Simulation summary

ordered Sn0.75Ge0.25O2 in Pmmm, -0.5% equibiaxial strain in (001)
functional: rigid-ion Morse (force field)
cell volume per atom: 11.2 Å3/atom

TaMoS2Te2 in P-6m2
functional: revTPSS
remark: doubtful: it includes the strain energy of another functional's geometry
heat of formation: -0.68 eV per atom

bixbyite-type Al2O3
functional: DFT-PBEsol
remark: doubtful
mh* (harmonic average over directions): 3.632 m0

GeSiN2O in Cm, uniaxial strain ∥ [001]: +2.4%
functional: DFT-PBEsol
cell volume per atom: 13.1 Å3/atom

WVSe4 in P21/c, ferromagnetic
functional: r²SCAN+rVV10
calculated bandgap: 0.00 eV

Cs2PbCdCl6 in P4/mmm, -0.5% equibiaxial strain in (001)
functional: PET-MAD-S 1.6+D3(BJ) (machine-learned potential)
cell volume per atom: 32.1 Å3/atom

VNb3S4Se4 in P-3m1
functional: PBE+D3(BJ)
heat of formation: -0.96 eV per atom

ordered Sn0.2Si0.8C in I-4
functional: DFT-PBEsol
mh* (harmonic average over directions): 0.480 m0
Hill-averaged shear modulus GH: 159.6 GPa
Young's modulus E in the Hill approximation: 379.3 GPa
stiffness matrix element C11: 382.7 GPa
stiffness matrix element C12: 93.96 GPa

AuCuBr2 in P3m1
functional: PBE+SOC
remark: doubtful: it includes the strain energy of another functional's geometry
heat of formation: -0.10 eV per atom

Al2PAs in P-4m2, on the lattice of Ga2PAs
functional: GW (G0W0@PBE)
calculated Eg^dir: 2.127 eV

Cd2ZrTiO4S2 in I4mm
functional: DFT-PBE
calculated Eg^dir: 1.012 eV

PdNi3 in Cmmm
functional: DFT (r2SCAN)
average DOS within approximately ±0.2 eV of the Fermi level: 0.844 states/eV per atom
average vF: 3.307 10⁵ m/s
spin polarisation in the vicinity of the Fermi level: -65.08 %
max. atomic spin moment ms: 0.897 μ_B